DFT results

Within MVS, a (001) slab of In2HfO5 (space group No. 63) (16.1 Å film) is found to have an electron affinity χ of 2.9 eV.
Cd replacing Al (site 2 of 4) in Mo3Al8 (space group No. 12) (1 in 24) was studied in SG4, where its electronic DOS in a window of about ±0.4 eV centered on the Fermi energy equals 0.304 states/eV per atom.
A (11-20) slab of CsRbO (space group No. 160) (10.3 Å film) was studied in DFT-HSE06, where its calculated minimum direct band gap equals 1.511 eV.
LaAl2Si2 (space group No. 69) was studied in DFT-PBEsol, where its a-axis lattice constant equals 5.799 Å, its lattice constant b equals 5.825 Å, its lattice parameter c equals 11.14 Å, its ρ equals 4.396 g cm⁻³, its mean nearest-neighbour distance equals 2.665 Å and its average distance from Si to its 5 nearest neighbors equals 2.551 Å.
A (001) slab of CsTl2NbTe4 (space group No. 121) (13.5 Å film) was studied in PET-OMAD-S (machine-learned potential), where its specific surface energy equals 0.1 J/m².
Within DFT-PBEsol, a neutral Al-on-B antisite in Ru4Al3B2 (space group P4/mmm) (36-atom cell, from the pure elements) is found to have a ΔEf of 1.7 eV.
Sr2Zn7Al (space group No. 21) was studied in DFT-PBEsol, where its electronic DOS in a window of about ±0.4 eV centered on the Fermi energy equals 0.477 states/eV per atom.
Within OFR2, a neutral native N interstitial in Ti2VMo5N4 (space group No. 25) (24-atom cell) is found to have an electronic DOS in a window of about ±0.4 eV centered on the Fermi energy of 0.535 states/eV per atom.
Within DFT-HSE06, MnFe8 (space group No. 139) is found to have an electronic DOS in a window of about ±0.2 eV centered on the Fermi energy of 0.473 states/eV per atom, a spin polarization near the Fermi level of -60.44 % and a largest on-site spin moment of 3.459 μB.
A (110) slab of CaMgGa2 (space group No. 225) (7.3 Å film) was studied in DFT-r2SCAN, where its specific surface energy equals 0.7 J/m².
Within DFT-HSE06, a (11-20) slab of RuTlTeO6 (space group No. 149) (5.3 Å film) is found to have a magnetization M of 0.1 μB/atom.
Within rVV10, Ta2NbMoSe8 (space group Imm2) is found to have an electronic DOS in a window of about ±0.4 eV centered on the Fermi energy of 0.641 states/eV per atom.
Within DFT-PBEsol, VGaO3 (space group No. 63) (remark: not the ground state) is found to have an electronic DOS in a window of about ±0.2 eV centered on the Fermi energy of 0.297 states/eV per atom, a spin polarization near the Fermi level of 99.16 %, a modulus of rigidity (Hill average) of 81.89 GPa, a VRH Young's modulus of 216.9 GPa, a largest on-site spin moment of 1.644 μB and a Poisson's ratio (Voigt–Reuss–Hill average) of 0.324.
Within DFT-HSE06, LuScV2O8 (space group No. 82) is found to have a mixing enthalpy with respect to I41/a ScVO4 and I41/a LuVO4 of 7.354 meV/atom.
Within DFT-HSE06, a neutral Se antisite on the Te site in MgZnSeTe (space group No. 160) (28-atom cell, from the pure elements) (remark: doubtful: it includes the strain energy of another functional's geometry) is found to have a ΔEf of -0.9 eV.
Within DFT-PBEsol, Cd7HgSe7Te (space group No. 156) is found to have a formation energy from the elements of -0.5 eV per atom.
Within MACE-MPA-0 (machine-learned potential), a (110) slab of Co2PtNi2Al5 (space group No. 123) (4.0 Å film) is found to have a specific surface energy of 1.7 J/m².
LuY2FeCo8 (space group No. 160) was studied in SevenNet-0 (machine-learned potential), where its mean atomic volume equals 14 Å³ per atom.
Mn2Fe5 (space group No. 2) was studied in DFT-PBEsol, where its formation energy from the elements equals 0.1 eV per atom.
Zr2AlN (space group No. 194) was studied in HSEsol, where its electronic DOS in a window of about ±0.4 eV centered on the Fermi energy equals 0.294 states/eV per atom.
Within DFT (LDA), a (10-10) slab of cadmium(II) selenide (about 11 Å thick) is found to have a calculated bandgap energy of 1.1 eV.
Within DFT-r2SCAN, a (11-20) slab of Na2TaVSe4 (space group No. 187) (3.5 Å film) is found to have a specific surface energy of 0.6 J/m².
A (100) slab of RbO2F2 (space group No. 12) (10.0 Å film) was studied in DFT-r2SCAN, where its work function φ equals 6.2 eV.
A (11-20) slab of cesium hexafluorobromate(V) (space group No. 166) (11.5 Å film) was studied in DFT-r2SCAN, where its specific surface energy equals 0.1 J/m².